Computed values

1. C6H4Br2O2S [Cc]: r2SCAN+rVV10 C 2p orbital occupancy per atom 2.5, normalized first moment of the occupied C 2p projected density of states about the VBM -5.74 eV, H 1s orbital occupancy per atom 0.7, normalized first moment of the occupied H 1s projected density of states about the VBM -6.02 eV, O 2p orbital occupancy per atom 4.3, normalized first moment of the occupied O 2p projected density of states about the VBM -5.29 eV
2. Li4PtRuO6 [C2]: r²SCAN Pt 5d orbital occupancy per atom 7.7, normalized first moment of the occupied Pt 5d projected density of states about the VBM -4.75 eV, Ru 4d orbital occupancy per atom 5.9, normalized first moment of the occupied Ru 4d projected density of states about the VBM -3.88 eV, O 2p orbital occupancy per atom 5.0, normalized first moment of the occupied O 2p projected density of states about the VBM -4.41 eV
3. Be2(PO4)(OH)·2H2O [P21/c]: r2SCAN+rVV10 H 1s orbital occupancy per atom 0.4, normalized first moment of the occupied H 1s projected density of states about the VBM -6.38 eV, P 3p orbital occupancy per atom 1.1, normalized first moment of the occupied P 3p projected density of states about the VBM -4.90 eV, O 2p orbital occupancy per atom 5.0, normalized first moment of the occupied O 2p projected density of states about the VBM -2.92 eV
4. Ca2LaCu4Si4 [Immm]: r²SCAN Si 3p orbital occupancy per atom 3.5, occupied Si 3p band center relative to the Fermi level -2.70 eV
5. Nb2BeGe [P21/m]: r²SCAN Nb 4d orbital occupancy per atom 4.2, occupied Nb 4d band center relative to the Fermi level -2.37 eV, Ge 4s orbital occupancy per atom 1.1, occupied Ge 4s band center relative to the Fermi level -9.98 eV, Ge 4p orbital occupancy per atom 2.8, occupied Ge 4p band center relative to the Fermi level -3.96 eV
6. SrPt4Sn [F-43m]: r²SCAN Pt 5d orbital occupancy per atom 9.1, occupied Pt 5d band center relative to the Fermi level -3.21 eV, Sn 5s orbital occupancy per atom 1.7, occupied Sn 5s band center relative to the Fermi level -7.04 eV, Sn 5p orbital occupancy per atom 2.4, occupied Sn 5p band center relative to the Fermi level -4.05 eV
7. BaScGe [P4/nmm]: r2SCAN+rVV10 Ge 4p orbital occupancy per atom 3.9, occupied Ge 4p band center relative to the Fermi level -2.17 eV
8. Y3InO [Ama2]: r2SCAN+rVV10 O 2p orbital occupancy per atom 4.8, occupied O 2p band center relative to the Fermi level -5.76 eV
9. Ag2GaSe3 [Cc]: r2SCAN+rVV10 Ag 4d orbital occupancy per atom 9.7, occupied Ag 4d band center relative to the Fermi level -3.64 eV, Ga 4s orbital occupancy per atom 1.0, occupied Ga 4s band center relative to the Fermi level -7.49 eV, Ga 4p orbital occupancy per atom 1.7, Se 4p orbital occupancy per atom 4.6
10. Ca3Cu2 [Cmc21]: r2SCAN+rVV10 Cu 3d orbital occupancy per atom 9.9, occupied Cu 3d band center relative to the Fermi level -3.08 eV
11. Ba2InZrO6 [Fm-3m]: r²SCAN Ba 5p orbital occupancy per atom 5.9, occupied Ba 5p band center relative to the Fermi level -10.52 eV, In 5s orbital occupancy per atom 0.5, occupied In 5s band center relative to the Fermi level -4.81 eV, In 5p orbital occupancy per atom 0.7, occupied In 5p band center relative to the Fermi level -2.92 eV
12. Sn4OF6 [P212121]: r²SCAN Sn 5s orbital occupancy per atom 1.6, normalized first moment of the occupied Sn 5s projected density of states about the VBM -3.60 eV, Sn 5p orbital occupancy per atom 1.0, normalized first moment of the occupied Sn 5p projected density of states about the VBM -3.07 eV, O 2p orbital occupancy per atom 5.0, normalized first moment of the occupied O 2p projected density of states about the VBM -3.38 eV
13. Sn2MoO6 [P321]: r2SCAN+U Sn 5s orbital occupancy per atom 0.6, normalized first moment of the occupied Sn 5s projected density of states about the VBM -7.68 eV, Sn 5p orbital occupancy per atom 0.9, normalized first moment of the occupied Sn 5p projected density of states about the VBM -5.29 eV, Mo 4d orbital occupancy per atom 3.7, normalized first moment of the occupied Mo 4d projected density of states about the VBM -3.60 eV
14. NbMoS4 [Cmm2]: r2SCAN+rVV10 Nb 4d orbital occupancy per atom 4.0, Mo 4d orbital occupancy per atom 5.1, normalized first moment of the occupied Mo 4d projected density of states about the VBM -2.90 eV, S 3p orbital occupancy per atom 4.3, normalized first moment of the occupied S 3p projected density of states about the VBM -3.05 eV
15. FeNiGa [P3m1]: r²SCAN Ga 4p orbital occupancy per atom 2.6, occupied Ga 4p band center relative to the Fermi level -4.29 eV
16. Mn4P3 [C2/m]: r²SCAN Mn 3d orbital occupancy per atom 5.7, occupied Mn 3d band center relative to the Fermi level -2.96 eV, P 3p orbital occupancy per atom 4.0, occupied P 3p band center relative to the Fermi level -4.54 eV
17. NpV2O6 [C2/m]: r2SCAN+U O 2p orbital occupancy per atom 4.8, normalized first moment of the occupied O 2p projected density of states about the VBM -3.85 eV
18. Hf3VP4 [P3m1]: r²SCAN Hf 5d orbital occupancy per atom 3.1, V 3d orbital occupancy per atom 3.9, occupied V 3d band center relative to the Fermi level -2.23 eV, P 3p orbital occupancy per atom 3.8, occupied P 3p band center relative to the Fermi level -4.16 eV
19. Pb4Fe3O8Br [P4/mmm]: r2SCAN+U O 2p orbital occupancy per atom 5.1, normalized first moment of the occupied O 2p projected density of states about the VBM -2.92 eV, Br 4p orbital occupancy per atom 5.5, normalized first moment of the occupied Br 4p projected density of states about the VBM -1.94 eV
20. Zn2Ga4Sn [C2/m]: r²SCAN Zn 3d orbital occupancy per atom 10, occupied Zn 3d band center relative to the Fermi level -7.79 eV, Ga 4s orbital occupancy per atom 1.3, occupied Ga 4s band center relative to the Fermi level -6.03 eV, Ga 4p orbital occupancy per atom 2.3, occupied Ga 4p band center relative to the Fermi level -4.06 eV
21. YZr2Ga4 [I4/mmm]: r²SCAN Ga 4p orbital occupancy per atom 2.2, occupied Ga 4p band center relative to the Fermi level -2.63 eV
22. MgAg9Al2 [P4/mmm]: r²SCAN Ag 4d orbital occupancy per atom 9.8, occupied Ag 4d band center relative to the Fermi level -5.22 eV, Al 3p orbital occupancy per atom 2.6, occupied Al 3p band center relative to the Fermi level -3.45 eV
23. Ca2Mg5Si8O22(OH)2 [C2/m]: r²SCAN H 1s orbital occupancy per atom 0.3, normalized first moment of the occupied H 1s projected density of states about the VBM -5.30 eV, Si 3p orbital occupancy per atom 0.9, normalized first moment of the occupied Si 3p projected density of states about the VBM -4.53 eV, O 2p orbital occupancy per atom 5.3, normalized first moment of the occupied O 2p projected density of states about the VBM -2.60 eV
24. Ag2ZrF8 [P-3m1]: r²SCAN Ag 4d orbital occupancy per atom 9.3, normalized first moment of the occupied Ag 4d projected density of states about the VBM -1.83 eV, Zr 4d orbital occupancy per atom 1.5, normalized first moment of the occupied Zr 4d projected density of states about the VBM -3.68 eV, F 2p orbital occupancy per atom 5.6, normalized first moment of the occupied F 2p projected density of states about the VBM -2.60 eV
25. CePd2Ga2 [P4/nmm]: r²SCAN Ga 4s orbital occupancy per atom 1.2, occupied Ga 4s band center relative to the Fermi level -6.57 eV, Ga 4p orbital occupancy per atom 2.1, occupied Ga 4p band center relative to the Fermi level -2.69 eV
26. V2W6Mo [P-3m1]: r²SCAN V 3d orbital occupancy per atom 3.9, occupied V 3d band center relative to the Fermi level -1.64 eV, W 5d orbital occupancy per atom 5.0, occupied W 5d band center relative to the Fermi level -2.81 eV, Mo 4d orbital occupancy per atom 5.2, occupied Mo 4d band center relative to the Fermi level -3.02 eV
27. CsKNbSe2S [C2/m]: r2SCAN+rVV10 Cs 5p orbital occupancy per atom 6.0, normalized first moment of the occupied Cs 5p projected density of states about the VBM -8.75 eV, K 3p orbital occupancy per atom 6.0, normalized first moment of the occupied K 3p projected density of states about the VBM -14.21 eV, Nb 4d orbital occupancy per atom 4.0, Se 4p orbital occupancy per atom 4.8
28. Pd2CuAl3 [P-3m1]: r²SCAN Pd 4d orbital occupancy per atom 9.4, occupied Pd 4d band center relative to the Fermi level -4.41 eV, Cu 3d orbital occupancy per atom 9.7, occupied Cu 3d band center relative to the Fermi level -3.98 eV, Al 3p orbital occupancy per atom 2.3, occupied Al 3p band center relative to the Fermi level -4.45 eV
29. lutetium sulfide [Pnma]: r²SCAN Lu 5d orbital occupancy per atom 1.9, Lu 4f orbital occupancy per atom 14, normalized first moment of the occupied Lu 4f projected density of states about the VBM -4.30 eV, S 3p orbital occupancy per atom 4.7, normalized first moment of the occupied S 3p projected density of states about the VBM -2.54 eV
30. LaGdO2Br2 [P4mm]: r2SCAN+rVV10 La 5d orbital occupancy per atom 1.2, normalized first moment of the occupied La 5d projected density of states about the VBM -2.25 eV, La 4f orbital occupancy per atom 0.2, normalized first moment of the occupied La 4f projected density of states about the VBM -1.27 eV, Gd 5d orbital occupancy per atom 1.2, normalized first moment of the occupied Gd 5d projected density of states about the VBM -2.16 eV
31. CuScS2 [C2/m]: r²SCAN Cu 3d orbital occupancy per atom 9.7, normalized first moment of the occupied Cu 3d projected density of states about the VBM -2.06 eV, Sc 3d orbital occupancy per atom 1.7, S 3p orbital occupancy per atom 4.9, normalized first moment of the occupied S 3p projected density of states about the VBM -3.61 eV
32. Ba2LaNbO6 [I4/m]: r²SCAN Ba 5p orbital occupancy per atom 5.9, normalized first moment of the occupied Ba 5p projected density of states about the VBM -10.81 eV, La 5d orbital occupancy per atom 1.3, normalized first moment of the occupied La 5d projected density of states about the VBM -2.18 eV, La 4f orbital occupancy per atom 0.3, normalized first moment of the occupied La 4f projected density of states about the VBM -1.13 eV